DFT results

tetragonal ZnPdY2 (P4/mmm) | DFT (PBEsol) | lowest zone-center optical phonon frequency (negative if imaginary): 89.43 cm-1
tetragonal AlFe2Ti (P4/mmm), -0.75% (100) biaxial strain | EAM (force field) | lowest zone-center optical phonon frequency (negative if imaginary): 171.6 cm-1
tetragonal Mn8Ge (I4/mmm) | DFT (PBEsol) | lowest zone-center optical phonon frequency (negative if imaginary): 97.29 cm-1
cubic GaPtSr (P213) | MACE-MPA-0 (machine-learned potential) | lowest zone-center optical phonon frequency (negative if imaginary): 44.66 cm-1
monoclinic CCl3F3Si (C2/m), pressurized to 3 GPa | HSE06+D3 | lowest zone-center optical phonon frequency (negative if imaginary): 24.00 cm-1
cubic TlY3 (Pm-3m) | r2SCAN meta-GGA | lowest zone-center optical phonon frequency (negative if imaginary): 81.76 cm-1
orthorhombic Ge7C (Pmm2) | PET-OMat-S (machine-learned potential) | lowest zone-center optical phonon frequency (negative if imaginary): 63.74 cm-1
monoclinic Nb4Ti (C2/m) | DFT (PBEsol) | lowest zone-center optical phonon frequency (negative if imaginary): 93.11 cm-1